First-principles data

When Sr2CrMoO6 (Fm-3m) is calculated with r2SCAN, the bulk modulus is 184 GPa. We ran r2SCAN on orthorhombic Gd3Pt4Zn4 (Immm) and found that its bulk modulus is 116 GPa. When orthorhombic NiTi2O5 (Cmcm) is calculated with r2SCAN+U, the bulk modulus is 185 GPa. When monoclinic Hf4CuSi4 (C2/m) is calculated with r2SCAN+rVV10, the bulk modulus is 164 GPa.